Calculated properties

According to HSE06 + SOC, ordered Hf<sub>0.5</sub>Ti<sub>0.5</sub>S<sub>3</sub> (Pm, monoclinic) has a Seebeck coefficient at zero doping and T = 900 K of 18 μV K⁻¹. According to r2SCAN + SOC, Ba2SrGa2As4 (C2/m) (remark: The undoped crystal's own electrons and holes change the coefficient by 10 μV/K or more up to 10¹⁸ per cm³ at 300 K, up to 10¹⁹ at 600 K and up to 10²⁰ at 900 K, and the second set's often at heavier doping and lower temperature too. Those values hang on the gap, and on giving electrons and holes the same relaxation time. r2SCAN usually makes a gap too narrow. HSE06 gives these bands a gap of 0.44 eV) has a Seebeck coefficient at zero doping and T = 300 K of -149 μV K⁻¹. According to HSE06 + SOC, InS (R3m, rhombohedral) has an intrinsic c-axis thermopower at 900 K of 28 μV K⁻¹. According to r2SCAN + SOC, Ba<sub>2</sub>ZnSbP (P2<sub>1</sub>/m, monoclinic) (remark: The undoped crystal's own electrons and holes change the coefficient by 10 μV/K or more up to 10¹⁸ per cm³ at 600 K and up to 10¹⁹ at 900 K, and the second set's often at heavier doping and lower temperature too. Those values hang on the gap, and on giving electrons and holes the same relaxation time. r2SCAN usually makes a gap too narrow. HSE06 gives these bands a gap of 0.92 eV) has an intrinsic S(300 K) along the σ<sub>max</sub> axis of 712 μV K⁻¹ and an intrinsic Seebeck coefficient along the second most conductive axis at 300 K of -73 μV K⁻¹.